CrFCl2 in Immm (+2% biaxial strain in the (001) plane) was studied in hybrid DFT (HSE06) (remark: doubtful: the k-points may have missed a band edge, or a crossing of bands), where its mean electron effective mass equals 1.14 electron masses.
Within PET-OMat-S (machine-learned potential), Cs₂Mg₂Zn₆As₃P₃ in C2 (C2 order with 67% unlike pairs) is found to have a volume of 24 Å³ per atom.
Within TPSS, Sc4AsSe4 in C2/m (on the lattice of Sc4AsTe4) is found to have a density of states within about 0.2 eV of the Fermi level of 0.409 states/eV per atom.
Ag₃CuSe₂ in Ibam was studied in PET-OMAD-S (machine-learned potential) (remark: doubtful: it relaxed to a cell whose proportions differ from the given one's by over 8%), where its formation energy equals 0.0 eV per atom.
Within DFT (r2SCAN), Ru₂NiGa₂ in I4mm (on the lattice of Ru2NiAl2) is found to have a density of states within about 0.2 eV of the Fermi level of 1.134 states/eV per atom.
TaMoRuCo₄Rh in Amm2 was studied in DFT (r2SCAN), where its density of states within about 0.2 eV of the Fermi level equals 0.720 states/eV per atom.
Within DFT (LDA), Mg₂Cd₂S₂SeTe in Amm2 is found to have a volume of 26 Å³ per atom.
CrCu₃ in Pm-3m was studied in LAK (remark: not the ground state), where its net magnetic moment equals 1.1 μB per atom.